Compound, Space group, Case, Functional, Remark, Result
amorphous In-Zn oxide (In:Zn = 1:2), -, "O atom (bonded to 2 In and 2 Zn; 3.25 Å from the defect) at interstitial H (charge +1; as a hydroxyl; nearest metals Zn at 2.3 Å, In at 2.5 Å, In at 2.6 Å, In at 2.8 Å and In at 2.9 Å)", HSE06 on r2SCAN geometries, such values missed their lab check; a learned potential made the glass, ¹⁷O QCC (C_Q) 0.99 MHz
a single Au adatom on Rh(111) under 1.5% of biaxial compression, -, -, RPBE, not checked against measurements, "surface migration energy by the hopping mechanism, easiest direction 0.103 eV"
Zn4SeS3, P-43m, "Y on Zn's site, an ordered alloy, with the pure elements as reservoirs", HSE06, a hybrid suits this metal reservoir poorly; not checked against measurements, "formation energy for E_F in the middle of the band gap -1.78 eV; most stable charge state with the Fermi level at midgap 1 e; defect formation energy ΔH_D,q (q = +1, E_F = E_V) -3.30 eV"
amorphous phase of In-Ga-Zn-O with 1:1:4 cation stoichiometry, -, hydroxyl's O at interstitial H (charge +1), LAK ΔSCF on r2SCAN geometries, a learned potential made the glass; most sites include a lasting rearrangement of the glass, dispersion (1 s.d.) of oxygen 1s core-level shifts among 23 sites 0.48 eV
palladium monosilicide, No. 62, rearranged defect that replaces one Si with C, r2SCAN, not checked against measurements, formation energy relative to that of interstitial C next to a vacancy of Si -0.97 eV
bond scission of adsorbed Al(CH3)2Cl that gives Al(CH3)Cl* and CH3* on the Al-terminated (100) surface of NiAl, -, -, harmonic transition-state theory on rev-vdW-DF2, this method missed its lab check on barriers; it probably has a faster way to split, "200 °C forward rate constant, log10(k/s⁻¹) 12.4; 300 °C forward rate constant, log10(k/s⁻¹) 12.4; 400 °C forward rate constant, log10(k/s⁻¹) 12.3; base-10 logarithm of the per-site reverse rate constant in s⁻¹ at 300 °C and unit coverages 7.5; log10 of the reaction probability per gas-surface collision at 300 °C 0.0"
(10-10) facet of LaCl3, -, "reaction La(SCH3)* + Cl* + CH3SH(g) → La(SCH3)2* + HCl(g) at a top La atom (originally bonded to 8 Cl), 1.96 nm² slab cell", RPBE//r2SCAN+rVV10, not checked against measurements, reaction energy of ligand uptake 0.64 eV
monoclinic hafnia, No. 14, "defect pair of a missing O atom and a Sc substitutional on Hf, O site type: 4 × Hf at mean 2.20 Å, spin polarization 1 μB at q = 0 and 0 μB at q = -1, metastable minimum used for q = 0", HISS, the host also self-traps holes; such values missed their lab check, luminescence band width at 0 K for capture of a hole by the defect with charge -1 0.50 eV